Simulation summary

Al1 Cd2 Cu1 S2 Se2 (Cm) was studied in r²SCAN+rVV10, where its bulk modulus K equals 48 GPa.
Within r2SCAN meta-GGA, C1 N1 Ti4 (P2_1/c) is found to have a bulk modulus K of 205 GPa.
Within r2SCAN meta-GGA, NbNiB2 (Pnma) is found to have a bulk modulus K of 286 GPa.
Cd4SeS3 (R3m) was studied in r2SCAN meta-GGA, where its bulk modulus K equals 58 GPa.
Mo1 N2 Ti1 (P6_3/mmc) was studied in r2SCAN meta-GGA, where its bulk modulus K equals 328 GPa.
Within r2SCAN meta-GGA, Cu4 Ge4 Sr3 (Immm) is found to have a bulk modulus K of 68 GPa.
Br4 Na1 Nd1 (P-1) was studied in r2SCAN meta-GGA, where its bulk modulus K equals 18 GPa.
Within r2SCAN meta-GGA, Magnéli phase V5O9 (P-1) is found to have a bulk modulus K of 213 GPa.
Al4 O11 Sc4 (P1) was studied in r²SCAN+rVV10, where its bulk modulus K equals 212 GPa.
Within r2SCAN meta-GGA, C1 Ge1 Mn3 (I4/mcm) is found to have a bulk modulus K of 140 GPa.
Within r²SCAN+rVV10, RbMg4As2P (P4/mmm) is found to have a bulk modulus K of 32 GPa.
Cs1 Nb1 O6 U1 (P2_1/c) was studied in r2SCAN meta-GGA, where its bulk modulus K equals 34 GPa.
Sr2MnSi2O7 (P-421m) was studied in r²SCAN+U, where its bulk modulus K equals 91 GPa.
Gd5 O12 Y3 (C2) was studied in r2SCAN meta-GGA, where its bulk modulus K equals 144 GPa.
Within r²SCAN+rVV10, Al3 C3 Lu1 (Pbca) is found to have a bulk modulus K of 175 GPa.
F5 Mo1 Tl2 (C2/c) was studied in r²SCAN+U, where its bulk modulus K equals 31 GPa.
Within r2SCAN meta-GGA, Be1 Li1 P1 (P4/nmm) is found to have a bulk modulus K of 64 GPa.
Within r2SCAN meta-GGA, Ge2 Te3 (P-1) is found to have a bulk modulus K of 9 GPa.
Within r²SCAN+rVV10, Pr3Si2S8I (C2/c) is found to have a bulk modulus K of 57 GPa.
ThHfN2 (R-3m) was studied in r2SCAN meta-GGA, where its bulk modulus K equals 217 GPa.
Bi1 O4 Sc1 (P2/c) was studied in r2SCAN meta-GGA, where its bulk modulus K equals 151 GPa.
Within r2SCAN meta-GGA, Ga5 Gd3 O12 (Ia-3d) is found to have a bulk modulus K of 173 GPa. In the lab, it shows a bulk modulus of 171.9 GPa (garnet, single crystal, 298 K, Hill average of single-crystal constants, adiabatic, ultrasonic pulse).
Within DFT (PBEsol), Fe6 Ga6 Mn1 (Immm) is found to have a bulk modulus K of 147 GPa.
Within DFT (PBEsol), C3 Nb1 Ti5 (C2/m) is found to have a bulk modulus K of 149 GPa.
FeIr7 (Fm-3m) was studied in r2SCAN meta-GGA, where its bulk modulus K equals 345 GPa.
Within r2SCAN meta-GGA, Au1 Bi2 Tb1 (P4/nmm) is found to have a bulk modulus K of 69 GPa.
Within r²SCAN+rVV10, tetrarooseveltite (BiAsO4) is found to have a bulk modulus K of 149 GPa.
Al9 Ca5 (R-3m) was studied in r2SCAN meta-GGA, where its bulk modulus K equals 53 GPa.
Within r²SCAN+U, Ba4Mo3O10 (I4/mmm) is found to have a bulk modulus K of 140 GPa.
Ba2 Se4 Si1 (P2_1/m) was studied in r2SCAN meta-GGA, where its bulk modulus K equals 28 GPa.
Sn1 Te1 Zr1 (P4/nmm) was studied in r²SCAN+rVV10, where its bulk modulus K equals 92 GPa.
Within r2SCAN meta-GGA, Al1 Ga3 Sc3 (C2/m) is found to have a bulk modulus K of 87 GPa.